Computed values

r²SCAN gives an O atom (bonded to 1 In, 2 Ga and 1 Zn; 3.83 Å from the defect) at an O vacancy holding one H (charge -1; as H on metal; the missing O was bonded to 1 In, 1 Ga and 1 Zn; nearest metals In at 1.8 Å, Zn at 1.9 Å, Ga at 2.1 Å, In at 2.7 Å and In at 3.5 Å) in amorphous form of InGaZnO₄ (remark: such values missed their lab check; a learned potential made the glass; it may ionize in a larger cell; metals trap two of the electrons, and in HSE06 such forms are almost never as stable as charge +1) a quadrupole coupling C_Q of ¹⁷O of -3.05 MHz and a field-gradient asymmetry η of 0.70.